Computed values

Compound & Symmetry & Case & Functional & Remark & Result \\
\hline
La$_2$P & I4/mmm & - & r2SCAN & - & a-axis lattice constant 4.392 angstrom; lattice parameter c 17.05 angstrom; density ρ 6.236 g/cm³; average nearest-neighbor distance ⟨d$_{NN}$⟩ 3.107 angstrom; min. La–1NN distance 3.106 angstrom; longest La–X distance (X = first-shell neighbor) 3.204 angstrom \\
SiCl$_4$ & I$\bar{4}$3m & at 1.5 GPa & LDA & - & calculated direct band gap 5.610 eV \\
Hf$_2$MgB$_6$ & P6/mmm & - & r2SCAN & - & calculated band gap E$_g$ 0.0 eV \\
Zn$_6$S$_4$SeTe & P3m1 & - & r2SCAN & - & E$_{form}$ -0.8 eV atom⁻¹ \\
Cs$_4$Te$_3$Se & Pm & - & PBEsol & - & volume per atom 41 Å3/atom \\
CoCu3 & Pm-3m & - & PBEsol & without LO-TO splitting & highest optical phonon frequency at Γ 266 1/cm \\
Rh2CoPtAl4 & R-3m & +2% biaxial strain in the (0001) plane & PBEsol & - & net magnetization 0.1 μ_B/atom \\
U$_2$Cs$_2$O$_7$ & C2/m & +2.25% biaxial strain in the (001) plane & vdW-DF2 & - & volume per atom 22 Å3/atom \\